DFT results

Ba₃ScRu₂O₉ [P3̄m1]
functional: r²SCAN
lattice parameter a: 5.718 Å
c-axis length: 7.024 Å

(101)-oriented tetragonal silver cadmium iodide surface [I4̄2m], 11.3 Å film
functional: HISS
theoretical band gap Eg: 3.72 eV

Pb4S3Se [R-3m], neutral Se-on-S antisite (site 2 of 2), 32-atom cell, from the pure elements
functional: LDA
remark: doubtful: it includes the strain energy of another functional's geometry
formation energy: 0.08 eV

wurtzite ZnS [P63mc], Ni substituting for Zn, 1 in 18
functional: TM
net spin magnetisation per cell: 2 μB
highest spin moment of any atom: 1.316 μB

(110)-oriented Li₂CaI₄ surface [C2/m], 4.3 Å film
functional: TASK
conduction band minimum below the vacuum level: 1.03 eV

In3AlN4 [R-3m], (11-20) surface, 8.0 Å film
functional: r²SCAN
mean NN distance: 2.151 Å
z_max − z_min of the slab's atomic positions: 6.621 Å
shortest interatomic distance: 1.904 Å

VIr₃ [P6₃/mmc]
functional: PBEsol+DMFT
largest lasting magnetic moment of any d shell in the paramagnetic regime: 0.048 μB
largest instantaneous d-shell moment m_inst: 1.818 μB
quasi-particle mass in units of the bare band mass: 1.053

Fe₅Ni₆Si [C2/m]
functional: HSE
D(E) averaged from about 0.4 eV below to about 0.4 eV above EF: 0.304 states/eV per atom
near-EF spin polarization: -30.11 %
highest spin moment of any atom: 3.284 μB

TaGe [P213], (001) surface, 10.2 Å film
functional: r²SCAN+SOC
theoretical band gap Eg: 0.00 eV

(101̄0)-oriented Hf₆NO surface [R3̄], 8.0 Å film
functional: HSE
workfunction: 3.23 eV

ytterbium oxybromide [P4/nmm], 2D sheet, 1 layer
functional: r²SCAN+D3(BJ)
remark: doubtful
E_f: -2.76 eV atom⁻¹

Au3GaSn [P21/m], (010) surface, 6.3 Å film
functional: WC
workfunction: 4.48 eV

SnMoSe4 [Cm], sheet, 4 layers
functional: rVV10
cleaving energy: 0.51 J/m^2

Mg₆NiO₈ [Fm3̄m], neutral Ni(Mg) center, 30-atom cell
functional: r²SCAN
mean outward relaxation of the nearest neighbours around the defect: 0.001 Å
displacement d_max of the most displaced host atom: 0.012 Å

Fe [R-3m], (0001) surface, 3.9 Å film
functional: BEEF-vdW
workfunction: 5.22 eV
observed: Fe (Im-3m): work function 4.63 eV (approximate, surface-state dependent, photoelectric effect)

Fe2Co2PtNi [P-3m1], (10-10) surface, 14.0 Å film
functional: r²SCAN
surface energy: 2.32 J/m^2

Mg₂SeI₂, neutral V(Mg) center in a sheet, 35-atom cell, from the pure elements
functional: SevenNet-0 (machine-learned potential)
formation energy: 3.41 eV

(010)-oriented MgPd₃P surface [P2₁/m], 7.8 Å film
functional: r²SCAN+rVV10
surface energy: 1.34 J/m^2

(100)-oriented Cd₂SSe surface [Pmmn], 5.8 Å film
functional: r²SCAN
workfunction: 5.02 eV

SrLa₂Cu₆, (101̄0)-cut slab, about 13 Å thick ({11-20} on the underlying hexagonal axes), with Li for the outermost Cu
functional: GGA-PBEsol
D(E) averaged from about 0.2 eV below to about 0.2 eV above EF: 0.866 states/eV per atom
near-EF spin polarization: 5.28 %
highest spin moment of any atom: 0.111 μB

moissanite-6H (silicon carbide), Fe(Si) center (site 3 of 3), 1 in 24
functional: vdW-DF2
remark: doubtful: it includes the strain energy of another functional's geometry
substitutional energy: 2.78 eV

TlGeVCl6 [P312]
functional: r²SCAN
theoretical widest band gap in the vicinity of the Fermi level: 1.011 eV
theoretical gap between the highest occupied and lowest unoccupied levels: 0.325 eV

TaNb₂W₈ [C2/m]
functional: r²SCAN
lattice parameter a: 16.34 Å
cell parameter along the b axis: 3.191 Å
c-axis length: 7.158 Å
D_calc: 16.95 g/cm3
mean NN distance: 2.750 Å
conventional unit cell angle β: 105.2 °

Cs₂Sr₂PAs [P4mm], neutral V(Sr) center, 24-atom cell
functional: r²SCAN
net spin magnetisation per cell: 2 μB
highest spin moment of any atom: 0.354 μB

Co₆Ge₂Si [P6̄2m]
functional: WC
theoretical band gap Eg: 0.00 eV

(110)-oriented Sr₂Ru₃O₈ surface [C2/m], 5.4 Å film
functional: AM05
theoretical band gap Eg: 0.00 eV

beryllium selenide [P4/nmm], neutral V(Be) center, 64-atom cell
functional: rVV10
remark: doubtful: the moment doesn't fit the electron count, so bands are partly filled on this k-mesh
net spin magnetisation per cell: 1.004 μB
highest spin moment of any atom: 0.096 μB

Pt₉Ge₅As [Cmcm], far pair
functional: PET-OMat-S (machine-learned potential)
energy of the pair relative to the two isolated defects: 0.003 eV

Ca₂Pd₃AuSi₄ [P4̄m2], neutral Pd(Ca) center, 30-atom cell, from the pure elements
functional: PET-OMAD-S (machine-learned potential)
formation energy: 2.43 eV

Mg₂PdO₄ [Cmmm], Ir(Pd) center, 1 in 4
functional: r²SCAN+rVV10
net spin magnetisation per cell: 1 μB
highest spin moment of any atom: 0.571 μB

Ta₇Mo [R3̄m], neutral V(Ta) center (next to 14 Ta), 32-atom cell, Mo-rich
functional: GAM
remark: doubtful: it includes the strain energy of another functional's geometry
formation energy: 4.97 eV

(100)-oriented VHfTaC₃ surface [I4mm], 9.4 Å film
functional: HISS+SOC
workfunction: 3.87 eV